Simulation summary

At the r²SCAN+rVV10 level, the band of the symmetric Ru-N stretch of NH2 bonded to two Ru (mixed with the skeletal bend at Ru bonded to N and 9 Ru; one mode per cell) at the reacting site after the step NH3 → NH2* + H* (NH3 dissociates at a bond to H) on bare Ru(0001) (1.0 nm² cell) (remark: such values missed their lab check in r2SCAN+rVV10; the product may have lower forms) shows a harmonic frequency of 517 cm^-1 and a ν̃_harm with H replaced by ²H of 491 cm^-1.
According to r²SCAN+rVV10 on r²SCAN geometries, one impact of a neutral 6.8 eV Xe atom on clean Pt(111) (45° off-normal incidence, aimed along a line 1.71 Å from one top-layer Pt atom and 0.47 Å from another, substrate temperature 0 K, at the instant of maximum force on the projectile) (remark: not checked against measurements; one trajectory, not a mean) has a P.E. w.r.t. the resting slab and a non-interacting projectile of 1.85 eV.
According to PBE0-D3(BJ)//ωB97X-D3(BJ), the gas-phase ion-pair formation e⁻ + In(allyl) → In⁺ + allyl⁻ + e⁻ (remark: not checked against measurements; a structure keeps a stray imaginary mode) has a thermodynamic energy threshold E_thr at 0 K of 7.27 eV.
According to ωB97M-V//ωB97X-D3(BJ), gaseous PdF3⁻ (anion of: palladium trifluoride) has a ground-state multiplicity of 1.
At the a collision-limit estimate on r²SCAN-D4//PBE0-D3(BJ) level, the gas-phase reaction Rh(acac)(cod) → Rh(acac) + cod (acac: acetylacetonato, cod: 1,5-cyclooctadiene) (remark: not checked against measurements; a ground state's spin is unsure) shows an upper bound on log10(k∞/s⁻¹) at 200 °C of -23.1, an upper bound on log10(k∞/s⁻¹) at 300 °C of -15.4 and an upper bound on log10(k∞/s⁻¹) at 400 °C of -10.0.
According to ωB97M-V/SMD//B3LYP-D4, aqueous Ga-P scission with H3PO4 as the etching species (Ga(OH)2(H2O)-PH2 cluster for GaP) (explicit solvation by 3 further H2O, 1 mol dm⁻³ etchant, mechanism in which the metal first coordinates the new ligand) (remark: this method missed its lab check; includes the metal's uptake of water; the metal may hold too few waters) has an electronic energy of the reactant complex relative to the isolated reactants of -97.1 kJ/mol, an electronic energy of the first transition state (Ga-O bond formation) relative to the separated reactants of -72.3 kJ/mol, an electronic energy of INT1 (scissile bond intact, new group other than water bound to the metal) relative to the isolated reactants of -114.8 kJ/mol, an electronic energy of the second transition state (2 hydrogen transfers) with respect to the isolated reactants of -30.8 kJ/mol, a relative electronic energy of intermediate 2 with the bond uncleaved and a new ligand other than water at the metal center (separated reactants = 0) of -92.2 kJ/mol and an E_elec(TS3, Ga–P cleavage) − ΣE_elec(isolated reactants) of -92.4 kJ/mol.
At the rev-vdW-DF2 level, Al(CH3CH(CH2)CH3)F2* → AlF2* + CH3CH(CH2)CH3* on the Al-terminated Al3Ta(110) surface (remark: this method missed its lab check; an earlier saddle may be higher) shows an activation barrier relative to the adsorbed reactant of 0.99 eV and an E_a,app (from the gas-phase reactant) of -1.27 eV.
At the scalar-relativistic Hartree-Fock level, an isolated pair of neutral Ne and Lu atoms (lowest electronic state found, head-on collision, by centre-of-mass energy) (remark: not checked against measurements) shows a minimum interatomic separation R_min in a collision at 1 eV of 2.153 angstrom, a minimum interatomic separation R_min in a collision at 3 eV of 1.796 angstrom, a minimum interatomic separation R_min in a collision at 10 eV of 1.493 angstrom, a minimum interatomic separation R_min in a collision at 30 eV of 1.231 angstrom, a minimum interatomic separation R_min in a collision at 100 eV of 0.938 angstrom and a minimum interatomic separation R_min in a collision at 300 eV of 0.711 angstrom.